Computed values

L21 TiAu₂In | PET-OMAD-S (machine-learned potential) | formation energy per atom: -0.33 eV/atom
Ga₂InSb₂ (P3̄m1) | PET-OMat-S (machine-learned potential) | formation energy per atom: -0.02 eV/atom
CsRbK₄Te₂H₂ (I4/mmm) | PET-MAD-S 1.6 (machine-learned potential) | formation energy per atom: -0.83 eV/atom
AgGaTe2 (R3m) | r²SCAN+SOC | formation energy per atom: -0.23 eV/atom [lab value: AgGaTe2 (I-42d): formation enthalpy -140.2 kJ/mol]
OsTeSe (Pmn2₁) | PBEsol (remark: doubtful: two programs disagree under PBEsol) | formation energy per atom: -0.14 eV/atom
Mn₂Fe₃ (C2/m) | PBEsol | formation energy per atom: 0.07 eV/atom
Rb₃AuBr₂ (Immm) | PET-OMAD-S (machine-learned potential) | formation energy per atom: -1.23 eV/atom
GaAl₂Sb₃ (Imm2) | r²SCAN+SOC | formation energy per atom: -0.25 eV/atom
Sc₂InAlN₄ (Cmmm) | r²SCAN | formation energy per atom: -1.35 eV/atom
L12 Cu3Ag (Pm-3m) | PBEsol | formation energy per atom: 0.08 eV/atom
Cr₅Pb (Cmmm) | MACE-MPA-0 (machine-learned potential) | formation energy per atom: 0.51 eV/atom
LaYGaSi (Amm2) | LDA | formation energy per atom: -0.74 eV/atom
Sc₆Cu₄AlIn (I4/mmm) | AM05 | formation energy per atom: -0.31 eV/atom
CsRb₂RhF₆ (R3̄) | LDA | formation energy per atom: -2.53 eV/atom
Pt₃Au₆ZnHg₂ (Cmm2) | PBEsol | formation energy per atom: -0.05 eV/atom
LiCdAlTe₃ (Cm) | GAM | formation energy per atom: -0.33 eV/atom
CaCuB (P6̄m2) | LDA | formation energy per atom: 0.11 eV/atom
TaMoIr₁₀ (C2/m) | r²SCAN+rVV10 | formation energy per atom: -0.34 eV/atom
MgNiCu (Imma) | HSE06 (remark: doubtful: it includes the strain energy of another functional's geometry) | formation energy per atom: -0.11 eV/atom
ScZrBi (I4/mmm) | PBEsol | formation energy per atom: -0.56 eV/atom
InAl₂P₃ (Cc) | SCAN+rVV10 | formation energy per atom: -0.60 eV/atom
Mg₂CdPd₃Zn₂ (Immm) | r²SCAN+rVV10 | formation energy per atom: -0.51 eV/atom
Zr₂TaNbO₈F₂ (P2) | TM | formation energy per atom: -3.18 eV/atom
In4AsBi3 (P-43m) | PBEsol | formation energy per atom: 0.02 eV/atom
Pt₅RuGe₂Si (Amm2) | r²SCAN | formation energy per atom: -0.39 eV/atom
MnCo₄Pd (P2/m) | r²SCAN+rVV10 | formation energy per atom: -0.03 eV/atom
Ca₂Zn₂SeTe₃ (Cm) | PBEsol | formation energy per atom: -0.96 eV/atom
BaSrAlGa3O8 (P3) | r²SCAN+D4 | formation energy per atom: -2.70 eV/atom
ZnNS3 (C2/m) | HSE06+D3(BJ) | formation energy per atom: 0.07 eV/atom
Hf₂ZrTi₃Al₆ (C2/m) | PBEsol | formation energy per atom: -0.40 eV/atom
Ba4AsCl5 (Immm) | vdW-DF-C09 | formation energy per atom: -2.53 eV/atom
CdAc₂O₄ (I4/mmm) | r²SCAN | formation energy per atom: -2.74 eV/atom